Calculated properties

According to HSE06, P_Si-P_Si in α-quartz SiO₂ (charge +1, spin 1/2, about C1 symmetry, nucleus: O with 1 P at 1.57 Å and 1 Si at 1.65 Å, 1.57 Å from the atom with the most spin) (remark: this charge is never the stable one) has a ¹⁷O Fermi contact term of -29.9 MHz, an anisotropic ¹⁷O hyperfine coupling constant b (A∥ = a + 2b) of -7.33 MHz, a ¹⁷O NQCC of -7.66 MHz, a η_EFG of 0.27, a N↑ − N↓ in the atom's Voronoi cell of 0.041 electrons and a s-orbital spin population in the atom's PAW sphere of 0.003 electrons.

According to PBEsol on r²SCAN+rVV10 geometries, LaAlO₃ crystallized in a perovskite lattice (C2/c phase, (001) film, biaxial strain of 0%, a ≤ b in pseudocubic notation) (remark: not checked against measurements; its symmetry isn't settled) has a ⟨Z*aa⟩ of La of 4.44 e, a mean Born effective charge Z*bb of La of 4.44 e, a mean La Born charge Z* parallel to the c axis of 4.45 e, a ⟨Z*aa⟩ of Al of 2.92 e, a mean Born effective charge Z*bb of Al of 2.92 e and a mean Al Born charge Z* parallel to the c axis of 2.91 e.

At the rev-vdW-DF2 level, a bilayer of MoSSe (Se-Mo-S from the bottom) on MoSSe (S-Mo-Se from the bottom) midway between AbA BcB and AbA CaC stacking (stacking notation starts at the bottom, capitals mark anions) (remark: not checked against measurements; sensitive to the choice of valence shells) shows an energy difference ΔE with respect to the AbA BcB stacking order of 15.15 meV per unit cell and an interlayer distance between facing atomic planes of 3.325 Å.

At the r²SCAN-D4//PBE0-D3(BJ) level, the gas-phase reaction Ir(acac)3 + NH3 → Ir(NH2)(acac)2 + Hacac (acac: acetylacetonato) (remark: not checked against measurements) shows an enthalpy change of the reaction at 298 K of 134.5 kJ/mol.